We ran PET-OMat-S (machine-learned potential) on Au12In3Sb [Fmm2] and found that its compression modulus is 108 GPa.
We ran r2SCAN-L on Mg4IrCu [I422, no. 97] and found that its density of states N(E) averaged over approximately EF ± 0.4 eV is 0.291 states/eV per atom.